At the HSE06, on r²SCAN+rVV10's cells level, Sr3BaSiI4 (C2/m) shows a HSE06 band gap pressure coefficient of -184 meV per GPa and a HSE06 bandgap deformation potential dE_g/dlnV of 3.07 eV.
According to HSE06, on r²SCAN's cells, Cs2NSe6 (P-1) has a HSE06 band gap pressure coefficient of -35 meV per GPa and a HSE06 bandgap deformation potential dE_g/dlnV of 0.31 eV.